| crystal | space group | case | functional | computed band gap [eV] |
|---|---|---|---|---|
| Lu2PbI2 | R-3m | -1.5% biaxial strain in the (0001) plane | HSE06+D3(BJ) | 0.15 |
| Ir6Cu3Mg2Zn | #35 | - | HSE | 0.00 |